First-principles data

Si–Ge scission in SiGe by F⁻(aq) with NH4⁺(aq) (cluster model: SiH2(OH)-GeH3), 3 extra explicit H2O, [preassociated etchant] = 1 M, associative mechanism; PBE0-D3(BJ)/SMD//B3LYP-D4 (remark: this method missed its lab check; the change with temperature is unreliable; ωB97M-V's barriers for Ge and SiGe are far above those from measured etch rates); log10 of the pseudo-first-order Eyring rate constant per bond in s⁻¹ at 80 °C and 1 mol/L preassociated etchant: 5.2